Computed values

We ran DD-PBE0 on HSE06 geometries on an interstitial C atom neighboring Pt at a substitutional site (C_i–Pt_Si) in diamond cubic Si (space group Fd-3m, no. 227) (charge +1, spin 1/2, about Cs symmetry, nucleus: Pt with 5 Si at 2.40 to 2.68 Å, part of the defect, 3.6 Å from the atom with the most spin) and found that its integrated spin magnetization in the atom's Voronoi volume is 0.007 electrons.